DFT results

With PBE, we obtain for ordered TiNiSi₀.₂₅Ge₀.₇₅ (#215) (remark: doubtful: it includes the strain energy of another functional's geometry) a TiNiSi–TiNiGe mixing energy (F4̄3m endmembers as reference) of 0.226 meV/atom.
Calculations on Ti2Ni2SiGe (P-4m2) with PBEsol yield a TiNiSi–TiNiGe mixing energy (F4̄3m endmembers as reference) of -0.215 meV/atom.
With PBE0, we obtain for ordered TiNiSi₀.₇₅Ge₀.₂₅ (#215) (remark: doubtful: it includes the strain energy of another functional's geometry) a TiNiSi–TiNiGe mixing energy (F4̄3m endmembers as reference) of 0.212 meV/atom.